First-principles data

| crystal | system | theory | remark | result |
|---|---|---|---|---|
| amorphous SiO2 with 4.1 OH/nm² | reaction [C2H3O2]* + Hf(OiPr)4 → OiPr* + [C2H3O2]Hf(OiPr)3 (Hf(OiPr)4 = tetraisopropoxohafnium) at a full inhibitor layer of acetic acid (bound by AcOH + OH* → C2H3O2* + H2O; 3.4 per nm²), less one molecule per cell,, 1.45 nm² cell | r²SCAN+rVV10 | an unconfirmed saddle; one patch of a glass that a learned potential made; the slab has a lower form | reacting Hf-O distance at the transition state (shorter of two) 2.36 Å; reacting Hf-O distance at the transition state (longer of two) 3.53 Å; reacting O-Si distance at the transition state (shorter of two) 1.67 Å; reacting O-Si distance at the transition state (longer of two) 2.33 Å |
| clean W(110) | reaction [C4H7O]* + HfCp2Me2 → Me* + [C4H7O]Hf(C5H5)2Me* (HfCp2Me2 = bis(cyclopentadienyl)dimethylhafnium) at a full inhibitor layer of butanal (bound by butanal → C4H7O* + ½ H2; 4.0 per nm²), less one molecule per cell,, 1.48 nm² cell | r²SCAN+rVV10 | - | reacting Hf-O distance at the transition state 2.74 Å; reacting Hf-C distance at the transition state 3.12 Å; reacting C-W distance at the transition state 2.34 Å; reacting O-W distance at the transition state 2.25 Å |
| bare Co(0001) | reaction [C5H7O2]* + Hf(NMe2)4 → NMe2* + [C5H7O2]Hf(NMe2)3* (Hf(NMe2)4 = tetrakis(dimethylamido)hafnium) at a full inhibitor layer of acetylacetone (enol) (bound by Hacac → C5H7O2* + ½ H2; 2.7 per nm²), 1.47 nm² cell | r²SCAN+rVV10 | an unconfirmed saddle | reacting Hf-O distance at the transition state 2.15 Å; reacting Hf-N distance at the transition state 3.27 Å; reacting N-Co distance at the transition state 1.96 Å |
| bare Cu(111) | reaction [C5H7O2]* + HfCp2Cl2 → Cl* + [C5H7O2]Hf(C5H5)2Cl* (HfCp2Cl2 = dichlorobis(cyclopentadienyl)hafnium) at a full inhibitor layer of acetylacetone (enol) (bound by Hacac → C5H7O2* + ½ H2; 2.7 per nm²), 1.48 nm² cell | r²SCAN+rVV10 | an unconfirmed saddle | reacting Hf-O distance at the transition state 2.89 Å; reacting Hf-Cl distance at the transition state 2.44 Å; reacting Cl-Cu distance at the transition state 2.79 Å |
| bare Mo(110) | reaction [C4H7O]* + HfCl4 → Cl* + [C4H7O]HfCl3* at a full inhibitor layer of butanal (bound by butanal → C4H7O* + ½ H2; 5.9 per nm²), 1.54 nm² cell | r²SCAN+rVV10 | an unconfirmed saddle | reacting Hf-O distance at the transition state 2.82 Å; reacting Hf-Cl distance at the transition state 2.38 Å; reacting Cl-Mo distance at the transition state 3.47 Å |
| amorphous HfO2 with 6.7 OH/nm² | reaction [C5H7O2]* + Hf(OtBu)4 → OtBu* + [C5H7O2]Hf(OtBu)3* (Hf(OtBu)4 = tetrakis(tert-butoxo)hafnium) at a full inhibitor layer of acetylacetone (enol) (bound by Hacac + OH* → C5H7O2* + H2O; 3.3 per nm²), less one molecule per cell,, 1.19 nm² cell | r²SCAN+rVV10 | an unconfirmed saddle; one patch of a glass that a learned potential made | reacting Hf-O distance at the transition state (shortest of 4) 2.07 Å; reacting Hf-O distance at the transition state (longest of 4) 4.32 Å |
| a-Si3N4 with 4.3 NH2/nm² and 4.3 NH/nm² | reaction [C2H3O2]* + HfCl4 → Cl* + [C2H3O2]HfCl3 at a full inhibitor layer of acetic acid (bound by AcOH + NH2* → C2H3O2* + NH3; 4.3 per nm²), 1.16 nm² cell | r²SCAN+rVV10 | one patch of a glass that a learned potential made; the slab has a lower form | reacting Hf-O distance at the transition state 2.21 Å; reacting Cl-Si distance at the transition state 2.19 Å; reacting Hf-Cl distance at the transition state 2.72 Å; reacting O-Si distance at the transition state 2.42 Å |